Calculated properties

formula; system; method; remark; electric quadrupole coupling constant C_Q of the O-17 nucleus [MHz]; quadrupolar asymmetry
amorphous multicomponent oxide with In, Ga and Zn cations in a mole ratio of 2:3:1; "O atom (bonded to 3 In; 3.34 Å from the defect) at interstitial H (charge -1; as a hydroxyl; nearest metals Zn at 2.4 Å, In at 2.5 Å, In at 2.5 Å, In at 2.6 Å and In at 2.9 Å)"; r2SCAN; "such values missed their lab check; a learned potential made the glass; metals trap two of the electrons, and in HSE06 such forms are almost never as stable as charge +1; includes a lasting rearrangement of the glass"; -4.18; 0.55